Calculated properties

When monoclinic AcCsGeS4 (P2_1/m) is calculated with r2SCAN+rVV10, the effective electron mass in the b direction is 0.46 m_e, the effective mass of electrons at an angle of 19° to [10−1] is 0.84 m_e and the me* along [101] is 2.2 m_e.
We ran r2SCAN+U shifted to the HSE06 gap on triclinic CoHNaO7P2 (P1) and found that its RI (long-wavelength limit) is 1.63, its high-frequency dielectric constant is 2.64, its refractive index at a wavelength of 589 nm is 1.64, its birefringence in the long-wavelength limit is 0.049, its refractive-index anisotropy at 589 nm is 0.051 and its νd is 72.